1. bare bixbyite In2O3(111), reaction In* + 3 CH3OH(g) → In vacancy holding 3 H + In(OCH3)3(g) at a top In atom (originally bonded to 5 O), 1.78 nm² cell: RPBE//r²SCAN+rVV10 (remark: r2SCAN+rVV10 missed its lab check on which materials etch) overall reaction energy per removed atom 1.31 eV
2. (110) surface of ZnF2 with one extra ZnF2 unit, reaction Zn* + 2 F* + Hhfac(g) → ZnF(hfac)(g) + HF(g) at the added Zn atom (originally bonded to 5 F), 1.65 nm² surface cell: HSE06-D3(BJ)//r²SCAN+rVV10 (remark: r2SCAN+rVV10 missed its lab check on which materials etch) overall reaction energy per removed atom 1.63 eV
3. solid Cu (Fm-3m), etch reaction Cu(s) + Hacac(g) → Cu(acac)(g) + 0.5 H2(g): RPBE//r²SCAN+rVV10 (remark: only r2SCAN+rVV10 has a lab check's verdict) overall reaction energy per removed atom 1.93 eV
4. ScF3 in its bulk form (Pm-3m), etch reaction ScF3(s) + CH3OH(g) → ScF2(OCH3)(g) + HF(g): r²SCAN+rVV10 overall reaction energy per removed atom 4.26 eV
5. bulk ZnO (P63mc), etch reaction ZnO(s) + 2 HCl(g) + 2 NMe3(g) → ZnCl2(NMe3)2(g) + H2O(g): HSE06-D3(BJ)//r²SCAN+rVV10 (remark: only r2SCAN+rVV10 has a lab check's verdict) overall reaction energy per removed atom -2.08 eV
6. a-HfOF2, reaction Hf* + 4 F* + 2 SiCl4(g) → Hf vacancy + HfF2Cl2(g) + 2 SiFCl3(g) at a top Hf atom (originally bonded to 6 F), 1.39 nm² surface cell: RPBE//r²SCAN+rVV10 (remark: r2SCAN+rVV10 missed its lab check on which materials etch; one site of one small amorphous model) overall reaction energy per removed atom 0.27 eV
7. amorphous-phase HfO2, θ(F) = 6.7 nm⁻², reaction Hf* + 4 F* + H(Me2amd)(g) → Hf vacancy + HfF3(Me2amd)(g) + HF(g) (Me2amd = N,N'-dimethylacetamidinate) at a top Hf atom (originally bonded to 5 F and 1 O), 1.19 nm² surface cell: HSE06-D3(BJ)//r²SCAN+rVV10 (remark: r2SCAN+rVV10 missed its lab check on which materials etch; one patch of a glass that a learned potential made; the surface is metastable, as it has a lower form) overall reaction energy per removed atom 4.12 eV
8. bulk LaF3 (P-3c1), etch reaction LaF3(s) + Hacac(g) → LaF2(acac)(g) + HF(g): HSE06-D3(BJ)//r²SCAN+rVV10 (remark: only r2SCAN+rVV10 has a lab check's verdict) overall reaction energy per removed atom 3.92 eV
9. fluorinated α-Al2O3 (0001) surface with an F coverage of 15.3 nm⁻², reaction Al* + 3 F* + 2 Hdmae(g) → Al vacancy + AlF(dmae)2(g) + 2 HF(g) (dmae = 2-dimethylaminoethoxide) at a top Al atom (originally bonded to 3 O and 3 F), 1.37 nm² surface cell: HSE06-D3(BJ)//r²SCAN+rVV10 (remark: r2SCAN+rVV10 missed its lab check on which materials etch) overall reaction energy per removed atom 3.61 eV
10. α-AlF3(01-12) with one extra AlF3 formula unit, reaction Al* + 3 F* + 2 HBr(g) → AlFBr2(g) + 2 HF(g) at the added Al atom (originally bonded to 5 F), 1.92 nm² surface cell: r²SCAN+rVV10 (remark: this method missed its lab check on which materials etch) overall reaction energy per removed atom 3.95 eV
11. MgF2(110), reaction Mg* + 2 F* + HBr(g) → Mg vacancy + MgFBr(g) + HF(g) at a top Mg atom (originally bonded to 5 F), 1.58 nm² cell: rev-vdW-DF2//r²SCAN+rVV10 (remark: r2SCAN+rVV10 missed its lab check on which materials etch) overall reaction energy per removed atom 5.20 eV
12. fluorinated m-HfO2(-111) with 18.3 F/nm², reaction Hf* + 4 F* + 4 Si(CH3)3(OCH3)(g) → Hf vacancy + Hf(OCH3)4(g) + 4 SiF(CH3)3(g) at a top Hf atom (originally bonded to already come out onto the surface, 6.3 Å from its site, and has 6 F), rebuilt surface, 1.31 nm² simulation cell: HSE06-D3(BJ)//r²SCAN+rVV10 (remark: r2SCAN+rVV10 missed its lab check on which materials etch; the surface has many rebuilt forms, and lower ones may exist; the surface is metastable, as it has a lower form) overall reaction energy per removed atom 2.31 eV
13. MgCl2 (10-14) surface, reaction Mg* + 2 Cl* + THF(g) → Mg vacancy + MgCl2(THF)(g) at a top Mg atom (originally bonded to 5 Cl), 1.56 nm² surface cell: rev-vdW-DF2//r²SCAN+rVV10 (remark: not checked against measurements) overall reaction energy per removed atom 1.84 eV
14. fluorinated beta-Ga2O3(010), 11.6 F/nm², reaction Ga* + 3 F* + 3 H2(g) → Ga vacancy + GaH3(g) + 3 HF(g) at a top Ga atom (originally bonded to 3 F and 2 O), 1.37 nm² surface cell: ωB97M-V//r²SCAN+rVV10 (remark: r2SCAN+rVV10 missed its lab check on which materials etch; the surface is metastable, as it has a lower form) overall reaction energy per removed atom 6.55 eV
15. SnF4 in its bulk form (I4/mmm), etch reaction SnF4(s) + H2(g) → SnHF3(g) + HF(g): RPBE//r²SCAN+rVV10 (remark: only r2SCAN+rVV10 has a lab check's verdict) overall reaction energy per removed atom 0.34 eV
16. amorphous HfF4, reaction Hf* + 4 F* + H(Me2amd)(g) → Hf vacancy + HfF3(Me2amd)(g) + HF(g) (Me2amd = N,N'-dimethylacetamidinate) at a top Hf atom (originally bonded to 6 F), 1.39 nm² cell: RPBE//r²SCAN+rVV10 (remark: r2SCAN+rVV10 missed its lab check on which materials etch; one site of one small amorphous model) overall reaction energy per removed atom 1.17 eV